DFT results

Q: What does r2SCAN give for MgRhSr (P4/nmm, no. 129)?
A: The plasma frequency is 3.88 eV, the rms Fermi velocity is 4.65 ×10⁵ m/s, the resistivity times mean free path is 18.1 ×10⁻¹⁶ Ω m², the lowest plasma frequency is 3.03 eV, the highest plasma frequency is 4.24 eV and the resistivity times mean free path along best axis is 15.9 ×10⁻¹⁶ Ω m².

Q: What does r2SCAN give for CmTiO₄ (P2/c, no. 13)?
A: The plasma frequency is 1.15 eV, the rms Fermi velocity is 1.42 ×10⁵ m/s, the resistivity times mean free path is 56.6 ×10⁻¹⁶ Ω m², the lowest plasma frequency is 0.96 eV, the highest plasma frequency is 1.30 eV and the resistivity times mean free path along best axis is 45.9 ×10⁻¹⁶ Ω m².

Q: What does r2SCAN give for NTi₂Zn (Cmcm, no. 63)?
A: The plasma frequency is 2.97 eV, the rms Fermi velocity is 2.87 ×10⁵ m/s, the resistivity times mean free path is 17.4 ×10⁻¹⁶ Ω m², the lowest plasma frequency is 2.42 eV, the highest plasma frequency is 3.71 eV and the resistivity times mean free path along best axis is 10.9 ×10⁻¹⁶ Ω m².

Task: estimate the r2SCAN result for Au₂BaSr₂ (P2₁/m, no. 11).
Answer: plasma frequency 2.61 eV, rms Fermi velocity 3.88 ×10⁵ m/s, resistivity times mean free path 30.5 ×10⁻¹⁶ Ω m², lowest plasma frequency 2.22 eV, highest plasma frequency 2.90 eV and resistivity times mean free path along best axis 25.6 ×10⁻¹⁶ Ω m²

Q: What does r2SCAN give for Y5Cu2Zn (I4/mcm)?
A: The plasma frequency is 2.28 eV, the rms Fermi velocity is 2.05 ×10⁵ m/s, the resistivity times mean free path is 20.8 ×10⁻¹⁶ Ω m², the lowest plasma frequency is 2.20 eV, the highest plasma frequency is 2.33 eV and the resistivity times mean free path along best axis is 20.3 ×10⁻¹⁶ Ω m².

Task: estimate the r2SCAN result for YbTl (Pm-3m).
Answer: plasma frequency 5.18 eV, rms Fermi velocity 6.45 ×10⁵ m/s and resistivity times mean free path 12.3 ×10⁻¹⁶ Ω m²

Task: estimate the r2SCAN result for MgPd₂Sc₂ (P4/mbm, no. 127).
Answer: plasma frequency 3.94 eV, rms Fermi velocity 3.89 ×10⁵ m/s, resistivity times mean free path 14.2 ×10⁻¹⁶ Ω m², lowest plasma frequency 2.64 eV, highest plasma frequency 4.46 eV and resistivity times mean free path along best axis 11.8 ×10⁻¹⁶ Ω m²

Task: estimate the r2SCAN result for Al₂ScTa (P4/mmm, no. 123).
Answer: plasma frequency 3.96 eV, rms Fermi velocity 5.31 ×10⁵ m/s, resistivity times mean free path 17.8 ×10⁻¹⁶ Ω m², lowest plasma frequency 2.54 eV, highest plasma frequency 4.51 eV and resistivity times mean free path along best axis 13.8 ×10⁻¹⁶ Ω m²

Q: What does r2SCAN give for Ga₂Ni₉Sn (P4/mmm, no. 123)?
A: The plasma frequency is 3.13 eV, the rms Fermi velocity is 2.75 ×10⁵ m/s, the resistivity times mean free path is 17.1 ×10⁻¹⁶ Ω m², the lowest plasma frequency is 2.97 eV, the highest plasma frequency is 3.21 eV and the resistivity times mean free path along best axis is 16.5 ×10⁻¹⁶ Ω m².

Q: What does r2SCAN give for Mg₄Zn₅Zr (P4/mmm, no. 123)?
A: The plasma frequency is 5.32 eV, the rms Fermi velocity is 7.79 ×10⁵ m/s, the resistivity times mean free path is 14.6 ×10⁻¹⁶ Ω m², the lowest plasma frequency is 4.14 eV, the highest plasma frequency is 5.82 eV and the resistivity times mean free path along best axis is 12.7 ×10⁻¹⁶ Ω m².

Q: What does r2SCAN give for SrAu9Bi2 (R-3m)?
A: The plasma frequency is 3.83 eV, the rms Fermi velocity is 5.97 ×10⁵ m/s, the resistivity times mean free path is 21.2 ×10⁻¹⁶ Ω m², the lowest plasma frequency is 3.81 eV, the highest plasma frequency is 3.84 eV and the resistivity times mean free path along best axis is 21.0 ×10⁻¹⁶ Ω m².

Task: estimate the r2SCAN result for Au₂Mg (Cmcm, no. 63).
Answer: plasma frequency 6.95 eV, rms Fermi velocity 11.3 ×10⁵ m/s, resistivity times mean free path 12.0 ×10⁻¹⁶ Ω m², lowest plasma frequency 6.53 eV, highest plasma frequency 7.34 eV and resistivity times mean free path along best axis 11.1 ×10⁻¹⁶ Ω m²

Task: estimate the r2SCAN result for MgSi₃Sr₂Zn₄ (P-4m2, no. 115).
Answer: plasma frequency 3.66 eV, rms Fermi velocity 6.63 ×10⁵ m/s, resistivity times mean free path 26.5 ×10⁻¹⁶ Ω m², lowest plasma frequency 1.41 eV, highest plasma frequency 4.37 eV and resistivity times mean free path along best axis 18.9 ×10⁻¹⁶ Ω m²

Task: estimate the r2SCAN result for Cu₃Hf₂Rh (P4mm, no. 99).
Answer: plasma frequency 3.11 eV, rms Fermi velocity 3.92 ×10⁵ m/s, resistivity times mean free path 21.4 ×10⁻¹⁶ Ω m², lowest plasma frequency 1.28 eV, highest plasma frequency 3.70 eV and resistivity times mean free path along best axis 14.9 ×10⁻¹⁶ Ω m²

Task: estimate the r2SCAN result for Al₂SbSc₅ (I4/mcm, no. 140).
Answer: plasma frequency 1.92 eV, rms Fermi velocity 2.09 ×10⁵ m/s, resistivity times mean free path 30.3 ×10⁻¹⁶ Ω m², lowest plasma frequency 1.89 eV, highest plasma frequency 1.94 eV and resistivity times mean free path along best axis 29.9 ×10⁻¹⁶ Ω m²

Task: estimate the r2SCAN result for TiTa2Nb5 (I4/mmm).
Answer: plasma frequency 6.41 eV, rms Fermi velocity 4.31 ×10⁵ m/s, resistivity times mean free path 5.58 ×10⁻¹⁶ Ω m², lowest plasma frequency 5.80 eV, highest plasma frequency 6.69 eV and resistivity times mean free path along best axis 5.04 ×10⁻¹⁶ Ω m²

Q: What does r2SCAN give for GeMgZn₄ (F-43m, no. 216)?
A: The plasma frequency is 7.78 eV, the rms Fermi velocity is 10.2 ×10⁵ m/s and the resistivity times mean free path is 9.00 ×10⁻¹⁶ Ω m².

Q: What does r2SCAN give for Nb4Ir5Al (P4/mmm)?
A: The plasma frequency is 6.59 eV, the rms Fermi velocity is 6.24 ×10⁵ m/s, the resistivity times mean free path is 7.69 ×10⁻¹⁶ Ω m², the lowest plasma frequency is 5.40 eV, the highest plasma frequency is 7.11 eV and the resistivity times mean free path along best axis is 6.37 ×10⁻¹⁶ Ω m².

Task: estimate the r2SCAN result for Ni₃PdSb₄Sr₂ (P-4m2, no. 115).
Answer: plasma frequency 3.97 eV, rms Fermi velocity 4.71 ×10⁵ m/s, resistivity times mean free path 16.0 ×10⁻¹⁶ Ω m², lowest plasma frequency 2.96 eV, highest plasma frequency 4.38 eV and resistivity times mean free path along best axis 13.4 ×10⁻¹⁶ Ω m²

Task: estimate the r2SCAN result for Al₂AuPd₂ (P4/mbm, no. 127).
Answer: plasma frequency 5.32 eV, rms Fermi velocity 7.60 ×10⁵ m/s, resistivity times mean free path 14.2 ×10⁻¹⁶ Ω m², lowest plasma frequency 4.85 eV, highest plasma frequency 6.14 eV and resistivity times mean free path along best axis 10.2 ×10⁻¹⁶ Ω m²

Task: estimate the r2SCAN result for AlO₆RhSr₂ (Fm-3m, no. 225).
Answer: plasma frequency 2.08 eV, rms Fermi velocity 2.61 ×10⁵ m/s and resistivity times mean free path 30.1 ×10⁻¹⁶ Ω m²

Q: What does r2SCAN give for Fe₃Nb₂Ru (P6₃/mmc, no. 194)?
A: The plasma frequency is 2.05 eV, the rms Fermi velocity is 1.54 ×10⁵ m/s, the resistivity times mean free path is 19.5 ×10⁻¹⁶ Ω m², the lowest plasma frequency is 1.75 eV, the highest plasma frequency is 2.55 eV and the resistivity times mean free path along best axis is 12.9 ×10⁻¹⁶ Ω m².

Task: estimate the r2SCAN result for C₄IrLa₃ (C2/m, no. 12).
Answer: plasma frequency 2.09 eV, rms Fermi velocity 3.94 ×10⁵ m/s, resistivity times mean free path 46.7 ×10⁻¹⁶ Ω m², lowest plasma frequency 1.71 eV, highest plasma frequency 2.68 eV and resistivity times mean free path along best axis 29.7 ×10⁻¹⁶ Ω m²

Q: What does r2SCAN give for C₂GeNb₄Sn (P-6m2, no. 187)?
A: The plasma frequency is 4.64 eV, the rms Fermi velocity is 4.99 ×10⁵ m/s, the resistivity times mean free path is 13.4 ×10⁻¹⁶ Ω m², the lowest plasma frequency is 3.46 eV, the highest plasma frequency is 5.14 eV and the resistivity times mean free path along best axis is 11.0 ×10⁻¹⁶ Ω m².

Task: estimate the r2SCAN result for In2Ga (C2/m).
Answer: plasma frequency 9.57 eV, rms Fermi velocity 14.8 ×10⁵ m/s, resistivity times mean free path 8.23 ×10⁻¹⁶ Ω m², lowest plasma frequency 9.34 eV, highest plasma frequency 9.96 eV and resistivity times mean free path along best axis 7.63 ×10⁻¹⁶ Ω m²

Task: estimate the r2SCAN result for Fe5IrAl6 (Cmmm).
Answer: plasma frequency 2.63 eV, rms Fermi velocity 3.26 ×10⁵ m/s, resistivity times mean free path 28.3 ×10⁻¹⁶ Ω m², lowest plasma frequency 2.17 eV, highest plasma frequency 2.97 eV and resistivity times mean free path along best axis 23.4 ×10⁻¹⁶ Ω m²

Task: estimate the r2SCAN result for HOU (F-43m, no. 216).
Answer: plasma frequency 1.27 eV, rms Fermi velocity 1.34 ×10⁵ m/s, resistivity times mean free path 45.4 ×10⁻¹⁶ Ω m² and spin polarisation of current 100 %

Task: estimate the r2SCAN result for Mg₈Pd₂Sn₃ (Cmmm, no. 65).
Answer: plasma frequency 4.01 eV, rms Fermi velocity 6.84 ×10⁵ m/s, resistivity times mean free path 22.4 ×10⁻¹⁶ Ω m², lowest plasma frequency 2.67 eV, highest plasma frequency 4.64 eV and resistivity times mean free path along best axis 16.2 ×10⁻¹⁶ Ω m²

Q: What does r2SCAN give for Ni₃Pt₂Rh (P4/mmm, no. 123)?
A: The plasma frequency is 6.58 eV, the rms Fermi velocity is 4.85 ×10⁵ m/s, the resistivity times mean free path is 6.40 ×10⁻¹⁶ Ω m², the lowest plasma frequency is 5.60 eV, the highest plasma frequency is 7.02 eV and the resistivity times mean free path along best axis is 5.46 ×10⁻¹⁶ Ω m².

Task: estimate the r2SCAN+rVV10 result for InSn₅Te₆ (C2/m, no. 12).
Answer: plasma frequency 2.99 eV, rms Fermi velocity 5.88 ×10⁵ m/s, resistivity times mean free path 35.2 ×10⁻¹⁶ Ω m², lowest plasma frequency 2.83 eV, highest plasma frequency 3.17 eV and resistivity times mean free path along best axis 31.3 ×10⁻¹⁶ Ω m²

Task: estimate the r2SCAN result for Ag₅F₂S (Cm, no. 8).
Answer: plasma frequency 3.04 eV, rms Fermi velocity 6.21 ×10⁵ m/s, resistivity times mean free path 35.9 ×10⁻¹⁶ Ω m², lowest plasma frequency 0.94 eV, highest plasma frequency 4.86 eV and resistivity times mean free path along best axis 14.5 ×10⁻¹⁶ Ω m²

Q: What does r2SCAN give for Bi₂GePd₆ (Immm, no. 71)?
A: The plasma frequency is 4.87 eV, the rms Fermi velocity is 7.12 ×10⁵ m/s, the resistivity times mean free path is 15.8 ×10⁻¹⁶ Ω m², the lowest plasma frequency is 3.73 eV, the highest plasma frequency is 6.33 eV and the resistivity times mean free path along best axis is 10.0 ×10⁻¹⁶ Ω m².